According to r2SCAN+rVV10, an isolated slab with 5 metal-atom layers built from bulk P21/c Hf₀.₅Zr₀.₅O₂ in the (1̄11) orientation (cations ordered in alternating Hf and Zr planes, 1 NH₃ per surface, in-plane cell area 44 Å²) (remark: not checked against measurements) has a mean cation q_Bader (cation layer 1 from the surface, two-face average) of 2.63 e, a mean cation q_Bader (cation layer 2 from the surface, two-face average) of 2.67 e and a mean cation q_Bader (cation layer 3 from the surface, two-face average) of 2.67 e.
At the r2SCAN+rVV10 level, a free-standing (110) film of 10 cation layers cut from polar orthorhombic (Pca21) ZrO2 (polar axis c, bare) (remark: not checked against measurements) shows a mean cation q_Bader (cation layer 1 from the surface, two-face average) of 2.59 e, a mean cation q_Bader (cation layer 2 from the surface, two-face average) of 2.67 e, a mean cation q_Bader (cation layer 3 from the surface, two-face average) of 2.68 e, a mean cation q_Bader (cation layer 4 from the surface, two-face average) of 2.68 e and a mean cation q_Bader (cation layer 5 from the surface, two-face average) of 2.68 e.